According to r2SCAN+rVV10, rhombohedral CdK4Cl6 (01-12) in #167 (a half-occupied layer of K termination above Cl, from the bulk band edges) has an ionization energy of 5.63 eV. According to hybrid DFT (HSE06), the (010) surface of brannerite-type CuV2O6 in C2/m (ending in half a plane of CuV2O6 over CuV2O6, from the bulk band edges) has an ionization energy of 8.48 eV. At the hybrid DFT (HSE06) level, orthorhombic AlHg2CuTe4 (110) in #31 (CuTe termination above HgTe, from the bulk band edges) shows an ionization energy of 5.21 eV. At the DFT (r2SCAN) level, tetragonal TaAgF6 (001) in #132 (a half-occupied layer of Ag termination above 2 F, from the bulk band edges) shows an ionization energy of 7.39 eV.